Simulation summary

Compound  Space group  System  Theory  Result
Cu<sub>2</sub>Pt<sub>3</sub>Ba  P6/mmm, No. 191  -  PBEsol  DOS within ~0.2 eV of E<sub>F</sub> 0.526 states/eV per atom; G<sub>VRH</sub> 65.90 GPa; modulus of elasticity (Hill average) 172.0 GPa; elastic stiffness constant C<sub>11</sub> 235.0 GPa; elastic stiffness constant C<sub>12</sub> 102.3 GPa; elastic stiffness constant C<sub>13</sub> 100.9 GPa
RbBC  P6<sub>3</sub>/mmc, No. 194  -  LDA  DOS within ~0.2 eV of E<sub>F</sub> 0.084 states/eV per atom
Al<sub>3</sub>PBi<sub>2</sub>  P3m1, No. 156  -  r2SCAN  DOS within ~0.2 eV of E<sub>F</sub> 0.025 states/eV per atom
AuMoZrHf  P4mm, No. 99  -  TPSS  DOS within ~0.2 eV of E<sub>F</sub> 0.758 states/eV per atom; mean Fermi speed 4.113 10⁵ m/s
ZrTaSnS6  P3m1  at 2 GPa  HISS  DOS within ~0.2 eV of E<sub>F</sub> 0.220 states/eV per atom
SrPt2Zn3  P6/mmm  -  WC  DOS within ~0.2 eV of E<sub>F</sub> 0.346 states/eV per atom
MnP-type NiGe  -  -3% biaxial strain in the (001) plane  HSE12s  DOS within ~0.2 eV of E<sub>F</sub> 0.225 states/eV per atom; mean in-plane normal stress in the tension-positive convention -8.486 GPa
ZrCu5Sb  P4/mmm  -  HSE06  DOS within ~0.2 eV of E<sub>F</sub> 0.440 states/eV per atom